We ran r2SCAN+rVV10 on the reaction Ga-O + H2 → Ga-H + H-O of one molecule with one Ga-O bond in amorphous InGaZnO4 (at one 2.13 Å bond picked for a low transition state, with the attacked Ga bonded to 5 O, and the leaving O to 2 Zn, 1 In and 1 Ga at angles of 93°, 121° and 129° to the bond, in the product) (remark: a learned potential made the glass; reducing the cations instead may be far more favourable) and found that its net charge on the attacked Ga by Bader partitioning is 1.74 e, its Bader charge q(O) of the leaving atom is -1.26 e, its Bader effective charge of the attacking H atom from the molecule is -0.36 e and its Bader effective charge of the H atom that undergoes transfer is 0.57 e.